Computed values

Formula; System; Theory; Remark; Result
hydroxylated monoclinic ZrO2(-111), with 4.5 bridging OH per nm², carrying the product of Ru(C6H6)(chd) → Ru(C6H6)* + chd; H2 adsorbed, 1.33 nm² cell; transition-state theory on ωB97M-V//r²SCAN+rVV10; not checked against measurements; log10 k_des (k_des in s⁻¹) for desorption of the intact molecule at 150 °C 12.9
methyl-functionalized amorphous SiO2 (model of SiOCH) with 2.8 Si-CH3/nm² and 1.4 OH/nm²; "dimethylamine adsorbed on a full inhibitor layer of (dimethylamino)trimethylsilane (bound by SiMe3(NMe2) + H* → SiC3H9* + C2H7N; 0.7 per nm²), 1.45 nm² cell"; transition-state theory on ωB97M-V//r²SCAN+rVV10; "r2SCAN+rVV10 missed its lab check on layers' densities and losses; one patch of a glass that a learned potential made; the slab may have a lower form"; "log10 k_des (k_des in s⁻¹) for desorption of the intact molecule at 150 °C 12.3; log10 k_des (k_des in s⁻¹) for desorption of the intact molecule at 250 °C 12.9"
Si(110), with one H on each top Si atom; MoCl5 adsorbed, 1.25 nm² cell; transition-state theory on rev-vdW-DF2//r²SCAN+rVV10; not checked against measurements; log10 k_des (k_des in s⁻¹) for desorption of the intact molecule at 150 °C 12.3
Ru(0001) (clean surface); "bis(acetylacetonato)dicarbonylruthenium adsorbed on a full inhibitor layer of bis(dimethylamino)dimethylsilane (bound by SiMe2(NMe2)2 → SiC6H17N2* + ½ H2; 1.9 per nm²), 1.57 nm² cell"; transition-state theory on rev-vdW-DF2//r²SCAN+rVV10; "not checked against measurements; with estimated vibrations"; log10 k_des (k_des in s⁻¹) for desorption of the intact molecule at 150 °C 12.6
Cu(111) (clean surface); "(ethylcyclopentadienyl)(pyrrolyl)ruthenium adsorbed on a full inhibitor layer of butanethiol (bound by BuSH → C4H9S* + ½ H2; 6.1 per nm²), 1.48 nm² cell"; transition-state theory on optB88-vdW//r²SCAN+rVV10; "not checked against measurements; with estimated vibrations"; log10 k_des (k_des in s⁻¹) for desorption of the intact molecule at 150 °C 12.5
β-Si3N4(0001) with 6.0 OH and 6.0 NH per nm², carrying the product of Ru(chd)(CO)3 → Ru(chd)(CO)2* + CO; H2 adsorbed, 1.50 nm² cell; transition-state theory on HSE06-D3(BJ)//r²SCAN+rVV10; "not checked against measurements; the reference surface relaxed to a lower form; the slab has a lower form"; "log10 k_des (k_des in s⁻¹) for desorption of the intact molecule at 150 °C 12.9; log10 k_des (k_des in s⁻¹) for desorption of the intact molecule at 250 °C 13.0; log10 k_des (k_des in s⁻¹) for desorption of the intact molecule at 350 °C 12.9; log10 k_des (k_des in s⁻¹) for desorption of the intact molecule at 450 °C 12.9"
hydroxylated rutile SnO2(110), with 4.7 terminal OH and 4.7 bridging OH per nm²; Mo(CO)6 adsorbed, 1.29 nm² cell; transition-state theory on HSE06-D3(BJ)//r²SCAN+rVV10; "not checked against measurements; sensitive to the slab's thickness"; "log10 k_des (k_des in s⁻¹) for desorption of the intact molecule at 150 °C 11.8; log10 k_des (k_des in s⁻¹) for desorption of the intact molecule at 250 °C 12.7"
hydroxylated monoclinic HfO2(-111) slab with a terminal OH density of 2.3 nm⁻² and a bridging OH density of 2.3 nm⁻²; "tetrakis(dimethylamido)hafnium adsorbed on a full inhibitor layer of aniline (bound by aniline + OH* → C6H6N* + H2O; 4.6 per nm²), 1.31 nm² cell"; transition-state theory on optB88-vdW//r²SCAN+rVV10; "not checked against measurements; with estimated vibrations"; "log10 k_des (k_des in s⁻¹) for desorption of the intact molecule at 150 °C 10.2; log10 k_des (k_des in s⁻¹) for desorption of the intact molecule at 250 °C 11.9; log10 k_des (k_des in s⁻¹) for desorption of the intact molecule at 350 °C 13.1"
a-TiO2, 4.1 OH·nm⁻², with O-Ru(C5H5)(CO)2* from CpRu(CO)2Et (O-H* + RuCpEt(CO)2 → O-Ru(C5H5)(CO)2* + C2H6); H2 adsorbed, 1.46 nm² cell; transition-state theory on r²SCAN+rVV10; "not checked against measurements; one patch of a glass that a learned potential made"; log10 k_des (k_des in s⁻¹) for desorption of the intact molecule at 450 °C 13.2
AlN(0001), with NH2 on three in four of the top Al atoms and NH3 on the rest, carrying the product of Mo(PhEt)2 → Mo(PhEt)* + PhEt; H2 adsorbed, 1.00 nm² cell; transition-state theory on rev-vdW-DF2//r²SCAN+rVV10; "not checked against measurements; its electronic state is in doubt; the polar slab has an unscreened field; the precursor's own reaction is doubtful"; "log10 k_des (k_des in s⁻¹) for desorption of the intact molecule at 150 °C 12.2; log10 k_des (k_des in s⁻¹) for desorption of the intact molecule at 250 °C 12.2; log10 k_des (k_des in s⁻¹) for desorption of the intact molecule at 350 °C 12.1; log10 k_des (k_des in s⁻¹) for desorption of the intact molecule at 450 °C 12.1"
amorphous Ta2O5 with 4.7 OH per nm², carrying the product of O-H* + MoOF4 → O-MoOF3* + HF; H2 adsorbed, 1.27 nm² cell; transition-state theory on HSE06-D3(BJ)//r²SCAN+rVV10; "not checked against measurements; one patch of a glass that a learned potential made; the precursor's own reaction is doubtful; the slab has a lower form"; "log10 k_des (k_des in s⁻¹) for desorption of the intact molecule at 150 °C 12.2; log10 k_des (k_des in s⁻¹) for desorption of the intact molecule at 250 °C 12.2; log10 k_des (k_des in s⁻¹) for desorption of the intact molecule at 350 °C 12.2; log10 k_des (k_des in s⁻¹) for desorption of the intact molecule at 450 °C 12.2"
clean (100) surface of TiN; "dicarbonyl(methylcyclopentadienyl)(nitrosyl)molybdenum adsorbed on a full inhibitor layer of bis(dimethylamino)dimethylsilane (bound by SiMe2(NMe2)2 → SiC4H12N* + C2H6N*; 1.1 per nm²), 1.78 nm² cell"; transition-state theory on r²SCAN+rVV10; "not checked against measurements; it binds more strongly between the inhibitors; with estimated vibrations"; log10 k_des (k_des in s⁻¹) for desorption of the intact molecule at 150 °C 2.4
bare W(110); "tetrakis(tert-butoxo)hafnium adsorbed on a full inhibitor layer of butanethiol (bound by BuSH → C4H9S* + ½ H2; 6.1 per nm²), 1.48 nm² cell"; transition-state theory on optB88-vdW//r²SCAN+rVV10; "not checked against measurements; with estimated vibrations"; log10 k_des (k_des in s⁻¹) for desorption of the intact molecule at 150 °C 11.2
4H-SiC(0001) slab with every top-layer silicon atom terminated by one hydrogen atom; tetrakis(tert-butoxo)hafnium adsorbed, 1.56 nm² cell; transition-state theory on optB88-vdW//r²SCAN+rVV10; "not checked against measurements; on the hexagonally stacked one of this polytype's two terraces"; "log10 k_des (k_des in s⁻¹) for desorption of the intact molecule at 150 °C 8.4; log10 k_des (k_des in s⁻¹) for desorption of the intact molecule at 250 °C 10.4; log10 k_des (k_des in s⁻¹) for desorption of the intact molecule at 350 °C 11.8; log10 k_des (k_des in s⁻¹) for desorption of the intact molecule at 450 °C 12.7"
amorphous Al2O3 with 7.2 OH per nm², carrying the product of O-H* + RuCpEt(CO)2 → O-RuEt(CO)2* + CpH; H2 adsorbed, 1.11 nm² cell; transition-state theory on ωB97M-V//r²SCAN+rVV10; "not checked against measurements; one patch of a glass that a learned potential made; the precursor's own reaction is doubtful; the slab has a lower form"; "log10 k_des (k_des in s⁻¹) for desorption of the intact molecule at 150 °C 12.7; log10 k_des (k_des in s⁻¹) for desorption of the intact molecule at 250 °C 12.7; log10 k_des (k_des in s⁻¹) for desorption of the intact molecule at 350 °C 12.6; log10 k_des (k_des in s⁻¹) for desorption of the intact molecule at 450 °C 12.6"
native oxide of Co metal (wurtzite CoO(0001) model, 5.7 bridging OH groups per nm²); "tetrakis(dimethylamido)hafnium adsorbed on a full inhibitor layer of ethanol (bound by EtOH + OH* → C2H5O* + H2O; 5.7 per nm²), less one molecule per cell,, 1.40 nm² cell"; transition-state theory on HSE06-D3(BJ)//r²SCAN+rVV10; "not checked against measurements; with estimated vibrations"; log10 k_des (k_des in s⁻¹) for desorption of the intact molecule at 150 °C 11.8
Cu2O(100) with 5.6 bridging OH per nm² (a model of copper's native oxide), carrying the product of O-H* + Ru(EtCp)(NC4H4) → O-Ru(EtCp)* + pyrrole; H2 adsorbed, 1.43 nm² cell; transition-state theory on rev-vdW-DF2//r²SCAN+rVV10; "not checked against measurements; the precursor's own reaction is doubtful"; "log10 k_des (k_des in s⁻¹) for desorption of the intact molecule at 350 °C 13.1; log10 k_des (k_des in s⁻¹) for desorption of the intact molecule at 450 °C 13.1"
Ge(100)-(2×1), with one H on each dimer atom; (tert-butyl)phosphine adsorbed, 1.28 nm² cell; transition-state theory on optB88-vdW//r²SCAN+rVV10; not checked against measurements; "log10 k_des (k_des in s⁻¹) for desorption of the intact molecule at 150 °C 12.2; log10 k_des (k_des in s⁻¹) for desorption of the intact molecule at 250 °C 13.0"
amorphous WO3 slab with a surface OH density of 4.1 per nm², modeling the native oxide on tungsten; "MoCl5 adsorbed on a full inhibitor layer of trimethoxy(propyl)silane (bound by Si(nPr)(OMe)3 + H* → SiC5H13O2* + CH4O; 2.0 per nm²), 1.46 nm² cell"; transition-state theory on optB88-vdW//r²SCAN+rVV10; "not checked against measurements; one patch of a glass that a learned potential made; with estimated vibrations"; "log10 k_des (k_des in s⁻¹) for desorption of the intact molecule at 250 °C 11.0; log10 k_des (k_des in s⁻¹) for desorption of the intact molecule at 400 °C 12.2; log10 k_des (k_des in s⁻¹) for desorption of the intact molecule at 550 °C 13.0"
wurtzite-phase ZnO(0001) hydroxylated to a coverage of 5.6 bridge-bonded OH per nm²; "tetrakis(dimethylamido)hafnium adsorbed on a full inhibitor layer of aniline (bound by aniline + OH* → C6H6N* + H2O; 4.9 per nm²), 1.44 nm² cell"; transition-state theory on HSE06-D3(BJ)//r²SCAN+rVV10; "not checked against measurements; the polar slab has an unscreened field; with estimated vibrations"; log10 k_des (k_des in s⁻¹) for desorption of the intact molecule at 150 °C 12.0
Si0.5Ge0.5(100) with OH on the Si end and H on the Ge end of each dimer, placed on alternate sides of the row; Mo(CO)6 adsorbed, 1.22 nm² cell; transition-state theory on rev-vdW-DF2//r²SCAN+rVV10; "not checked against measurements; one random arrangement of the alloy"; log10 k_des (k_des in s⁻¹) for desorption of the intact molecule at 150 °C 12.4
amorphous MoO3 with 4.1 OH per nm² (a model of molybdenum's native oxide), carrying the product of O-H* + MoO2(acac)2 → O-MoO2(acac)* + Hacac; H2 adsorbed, 1.46 nm² cell; transition-state theory on rev-vdW-DF2//r²SCAN+rVV10; "not checked against measurements; one patch of a glass that a learned potential made; the precursor's own reaction is doubtful"; "log10 k_des (k_des in s⁻¹) for desorption of the intact molecule at 150 °C 12.3; log10 k_des (k_des in s⁻¹) for desorption of the intact molecule at 250 °C 12.3; log10 k_des (k_des in s⁻¹) for desorption of the intact molecule at 350 °C 12.3; log10 k_des (k_des in s⁻¹) for desorption of the intact molecule at 450 °C 12.3"